cubic SnNi4Hf in F-43m
functional: PET-OMat-S (machine-learned potential)
Hill shear modulus: 59.28 GPa
E_Hill: 158.7 GPa
elastic stiffness constant C11: 216.7 GPa
elastic stiffness constant C12: 136.8 GPa
elastic stiffness constant C44: 77.24 GPa
VRH Poisson's ratio: 0.338

trigonal Zn2Hg2S3Se in P3m1
functional: PET-OMat-S (machine-learned potential)
elastic stiffness constant C44: 19.70 GPa
VRH Poisson's ratio: 0.323
speed of sound (longitudinal, polycrystalline): 3.696 km s⁻¹
vt (polycrystal): 1.889 km s⁻¹
Debye temperature from elastic constants: 217.4 K

Sr2HfSnO6 in P4/mmm
functional: PBE
remark: doubtful
theoretical band gap: 2.4 eV

Ru3Ni3P4 in Pmm2, -1.6% uniaxial strain along [001]
functional: PBE
mean density of states in a window of roughly ±0.2 eV centred on EF: 0.554 states/eV per atom
spin polarization near EF: -11.71 %
largest on-site spin moment: 0.252 μB
E(ε) − E(0): 2.012 meV/atom
longitudinal stress in uniaxial tension (+) or compression (−): -2.798 GPa

monoclinic Y2GeSiO7 in C2/m
functional: r²SCAN
me*: 0.49 m₀

Zn2STe in P3m1, -2.25% biaxial strain in the (11-20) plane
functional: PET-OMat-S (machine-learned potential)
atomic volume: 24 Å^3/atom

TaNbMo2Se8, sheet, +1.5% uniaxial strain in its plane, at right angles to a shortest lattice vector, other dimensions held
functional: PBE
work function: 5.5 eV

cubic GaIrLi2 in F-43m
functional: rev-vdW-DF2
mean density of states in a window of roughly ±0.2 eV centred on EF: 0.295 states/eV per atom
⟨vF⟩: 8.133 10⁵ m/s